PBEsol gives the (210) surface of Bi2O3 (Pbca) an ionization energy of 5.0 eV.
r²SCAN gives the Cs2Rb8Cr11Te16(010) surface (#8) an ionization energy of 3.0 eV.
r2SCAN+rVV10 gives the CoFeO2(OH)2(100) surface (#12) an ionization energy of 4.2 eV.
r2SCAN+rVV10 predicts that the (101) surface of CH2ClF (P21) has an ionization energy of 7.8 eV.